{"formula": "Ca2Si5N8", "sg": "Cc", "xc": "r²SCAN", "remark": "signs depend on the cell's orientation", "Pockels coefficient (r31) [pm/V]": -0.15, "Pockels coefficient (r53) [pm/V]": 0.06, "Pockels coefficient (r21) [pm/V]": 0.05, "Pockels coefficient (r51) [pm/V]": 0.03}
{"formula": "Ni2FeTaO6", "sg": "R3", "xc": "r2SCAN+U and HSE06", "largest shear thickness coupling k2 [%]": 14.2, "largest clamped film e31f [C/m²]": 1.66, "largest harvesting figure [GPa]": 15.3}